Simulation summary

thermal ALD of ZrSi2 on ZrSi2(021) with Si termination (lattice axes c < a < b), ZrCl4 then Si2H6, doses: 10 Pa for 2 s then 100 Pa for 10 s, with 5 s purges | a mean-field microkinetic model on r2SCAN+rVV10//rev-vdW-DF2 (worse than guessing on published processes) (remark: this model missed its lab check; some by-products' volatility is assumed; no growth of ZrSi2; that may be false, as this functional puts deposition too far uphill) | net Si gain per ALD cycle at a substrate temperature of 100 °C 0.00 atoms/nm² | net Zr gain per ALD cycle at a substrate temperature of 100 °C 0.00 atoms/nm² | net Si gain per ALD cycle at a substrate temperature of 200 °C 0.00 atoms/nm² | net Zr gain per ALD cycle at a substrate temperature of 200 °C 0.00 atoms/nm² | net Si gain per ALD cycle at a substrate temperature of 300 °C 0.00 atoms/nm² | net Zr gain per ALD cycle at a substrate temperature of 300 °C 0.00 atoms/nm²
thermal-mode ALD of Ti5Si3, step 1 TiF4, step 2 SiH3CH3, on the Ti5Si3(0001) growth surface with both Si and Ti in the terminating layer, doses: 10 Pa for 2 s then 100 Pa for 10 s, with 5 s purges | a mean-field microkinetic model on rev-vdW-DF2 (worse than guessing on published processes) (remark: this model missed its lab check; saturation is unsure, as dense layers rebuild the surface; no growth of Ti5Si3, with solid SiC favoured; that may be false, as this functional puts deposition too far uphill) | net Si gain per ALD cycle at a substrate temperature of 300 °C 0.00 atoms/nm² | net Ti gain per ALD cycle at a substrate temperature of 300 °C 0.00 atoms/nm² | net Si gain per ALD cycle at a substrate temperature of 400 °C 0.00 atoms/nm² | net Ti gain per ALD cycle at a substrate temperature of 400 °C 0.00 atoms/nm²
thermal atomic layer deposition of TiSi2 from Ti(CH3CH(CH3)O)4 and Si3H8 (pulsed in that order) on C54-TiSi2(131) (lattice axes a < b < c) terminated by both Si and Ti, doses: 10 Pa for 2 s then 100 Pa for 10 s, with 5 s purges | a mean-field microkinetic model on r2SCAN+rVV10//rev-vdW-DF2 (worse than guessing on published processes) (remark: this model missed its lab check; growth from the precursor alone may be false; the model has no sink for the precursor's carbon, so any that stays limits growth; saturation is unsure, as dense layers rebuild the surface; no growth of TiSi2, with solid SiC favoured; that may be false, as this functional puts deposition too far uphill) | net Si gain per ALD cycle at a substrate temperature of 100 °C 0.00 atoms/nm² | net Ti gain per ALD cycle at a substrate temperature of 100 °C 0.00 atoms/nm² | net Si gain per ALD cycle at a substrate temperature of 200 °C 0.00 atoms/nm² | net Ti gain per ALD cycle at a substrate temperature of 200 °C 0.00 atoms/nm² | net Si gain per ALD cycle at a substrate temperature of 400 °C 0.00 atoms/nm² | net Ti gain per ALD cycle at a substrate temperature of 400 °C 0.00 atoms/nm²
thermal ALD of TiSi on Si-terminated TiSi(210) (axes b < c < a) from TiCpCl3, then SiCl4, then H2, doses: 10 Pa for 2 s then 100 Pa for 10 s then 100 Pa for 10 s, with 5 s purges | a mean-field microkinetic model on RPBE//rev-vdW-DF2 (worse than guessing on published processes) (remark: this model missed its lab check; the model has no sink for the precursor's carbon, so any that stays limits growth; some by-products' volatility is assumed; no growth of TiSi, with solid TiC favoured; that may be false, as this functional puts deposition too far uphill) | net Si gain per ALD cycle at a substrate temperature of 200 °C 0.00 atoms/nm² | net Ti gain per ALD cycle at a substrate temperature of 200 °C 0.00 atoms/nm² | net Si gain per ALD cycle at a substrate temperature of 300 °C 0.00 atoms/nm² | net Ti gain per ALD cycle at a substrate temperature of 300 °C 0.0069 atoms/nm²